DFT results

Calculations on Al-for-W substitution at the (114)[1-10] symmetric tilt grain boundary in WSi2 with the C11b structure (most favorable segregation site, 1 solute per 0.82 nm²) with r²SCAN yield a minimum Al-Si distance from the solute of 2.52 Å, a minimum Al-W distance from the solute of 2.87 Å, a net atomic charge of the Al solute (Bader) of 2.02 e and a site volume of the Al solute from Voronoi tessellation of 14.9 Å^3.

Calculations on Al substituting for Si at the coincidence interface of C54 TiSi2(001) with Si-terminated 3C-SiC(111) (most stable site, one solute atom per 0.59 nm², matched at 3:7 surface cells, rotated by 10.7°, SiC strained by 1.6% and 1%, with a the shortest axis and c the longest) with r²SCAN (remark: an idealized interface, with no sites tried inside the SiC) yield a minimum Al-Si distance from the solute of 2.50 Å, a minimum Al-Ti distance from the solute of 2.76 Å, a minimum Al-C distance from the solute of 3.26 Å, a net atomic charge of the Al solute (Bader) of 1.54 e, a local magnetic moment of the Al solute from Hirshfeld analysis of 0.00 μB and a site volume of the Al solute from Voronoi tessellation of 15.7 Å^3.